| Crystal | Symmetry | Method | Formation energy per atom [eV atom⁻¹] | expt. |
|---|---|---|---|---|
| trigonal palladium thiophosphate | P-3m1 | r2SCAN meta-GGA | -0.40 | - |
| orthorhombic zinc hexafluorogermanate | Pnn2 | HSE06 hybrid DFT | -2.52 | - |
| tetragonal Ta₅Ni₂C₃ | I4/mmm | r2SCAN meta-GGA | -0.50 | - |
| monoclinic copper(II) nitrate | C2/c | r2SCAN meta-GGA | -0.34 | Cu(NO3)2 (orthorhombic): formation enthalpy = -302.9 kJ/mol, or -0.3488 eV/atom |
| orthorhombic Rb₂Mn₃Se₄ | Ibam | r2SCAN+rVV10 | -1.20 | - |
| orthorhombic LiBe₂AlS₄ | Pmn2₁ | GGA-PBE | -1.14 | - |
| Pt7Cu | Fm-3m | r2SCAN meta-GGA | -0.08 | - |
| orthorhombic MnFeS₂ | Pccm | GGA-PBEsol | -0.53 | - |
| Na2Fe3Ni9As7 | P-6 | r2SCAN meta-GGA | -0.26 | - |
| tetragonal LiCuHgBr₄ | I-4 | r2SCAN meta-GGA | -0.82 | - |
| trigonal KLiZrF₆ | P-31c | GGA-PBE | -3.42 | - |
| tetragonal CsNd₂Te₆ | I4/mmm | r2SCAN+rVV10 | -1.26 | - |
| orthorhombic vanadium tetrafluoride | Pmna | r2SCAN+U+rVV10 | -2.97 | VF4 (P21/c): formation enthalpy = -1343 kJ/mol, or -2.784 eV/atom (298 K) |
| orthorhombic CsMnSeS | Immm | r2SCAN meta-GGA | -1.13 | - |
| rhombohedral ScHfCN | R-3m | r2SCAN meta-GGA | -1.52 | - |
| O3-NaRhO₂ | - | r2SCAN meta-GGA | -1.35 | - |
| rhombohedral RhTe₆Cl₃ | R-3c | r2SCAN+rVV10 | -0.45 | - |
| tetragonal MnRhPdIn | I-4m2 | r2SCAN+rVV10 | -0.56 | - |
| Li3Ni2OsO6 | C2/m | r2SCAN meta-GGA | -1.59 | - |
| orthorhombic RhPd₈Al | Cmmm | GGA-PBE | -0.23 | - |
| Li2Pt(OH)6 | R-3 | r2SCAN+rVV10 | -1.25 | - |
| orthorhombic NaTiCl₄ | Fmmm | r2SCAN meta-GGA | -1.93 | - |
| monoclinic Y₂Mg₄Ga₂Si | Pm | r2SCAN meta-GGA | -0.45 | - |
| orthorhombic Ru₂SiP | Pmn2₁ | r2SCAN meta-GGA | -0.66 | - |